DFT results

| Formula | Space group | Functional | Electron effective mass along c [mₑ] |
|---|---|---|---|
| C8H10N4NiO6 | #14 | r2SCAN+rVV10 | 13 |